DFT results

PBEsol on HSE06 geometries gives the (Ta$_\text{Hf}$–Sr$_\text{Hf}$) defect complex in ferroelectric orthorhombic HfO$_{2}$ (charge 0, spin 1/2, about C1 symmetry, nucleus: Hf with 7 O at 2.02 to 2.25 Å, 2.08 Å from the atom with the most spin) (remark: this charge is never the stable one; the electron may be partly the host's own; the isotropic part lacks core polarization) an isotropic component of the ¹⁷⁷Hf hyperfine tensor of -18.2 MHz and an axial part (A∥ − A$_{iso}$)/2 of the ¹⁷⁷Hf hyperfine tensor of -0.73 MHz.